DFT results

Crystal  Space group  Theory  Density of states within about 0.2 eV of the Fermi energy [states/eV per atom]  Spin polarization near the Fermi level [%]  max. atomic spin moment m_s [μB]
Co3Ni2  C2/m  DFT (LDA)  1.072  -68.90  1.601